Computed values

| compound | space group | case | theory | remark | result |
|---|---|---|---|---|---|
| La$_3$GeS$_2$ | P$\bar{3}$m1 | (11$\bar{2}$0) facet, film 10.6 angstroms in thickness | DFT (LDA) | doubtful: it includes the strain energy of another functional's geometry | surface energy σ 1.19 J m⁻² |
| Sc3Pt3CuGe2 | P31m | Zr substituting for Sc, 1 in 9 | vdW-DF3-opt1 | doubtful: it includes the strain energy of another functional's geometry | energy of substitution 0.26 eV |
| uranic oxide | P2$_1$2$_1$2$_1$ | (100) facet, film 13.0 angstroms in thickness | hybrid DFT (HSE06) | - | IP 7.90 eV |
| Zr$_5$Sn$_3$N | P6$_3$/mcm | neutral Zr self-interstitial (Zr$_{\mathrm{i}}$), 36-atom simulation cell | DFT (r2SCAN) | - | average DOS within approximately ±0.4 eV of the Fermi level 0.493 states/eV per atom |
| PdAuBi$_6$ | R$\bar{3}$ | - | TM | - | average DOS within approximately ±0.4 eV of the Fermi level 0.502 states/eV per atom |
| η2-AlCu | C2/m | Pd substituting for Al (next to 5 Al and 6 Cu), 1 in 15 | r2SCAN+SOC | - | average DOS within approximately ±0.4 eV of the Fermi level 0.219 states/eV per atom |
| Mg2AsP7 | P1 | - | r2SCANh | - | calculated bandgap 1.15 eV |
| disilver dichromate | P$\bar{1}$ | Mg substitutional on Ag (Mg$_{\mathrm{Ag}}$) (5-fold site), 1 in every 8 substituted | WC | doubtful: it includes the strain energy of another functional's geometry | energy of substitution -4.24 eV |